Simulation summary

amorphous HfO$_{2}$ surface with OH at an areal density of 6.7 nm⁻², C atom (in a molecule with no bond to the surface; bonded to 3 H and C; one of 2 alike) of intact adsorbed 3-hexyne, θ = 0.84 nm⁻²
functional: r²SCAN+rVV10
remark: one small patch, and a learned potential made the glass
internuclear distance of the carbon-hydrogen bond: 1.09 Å
d(C–C): 1.53 Å
height z (z = 0 at the top heavy atom of the adsorbate-free surface): 0.3 Å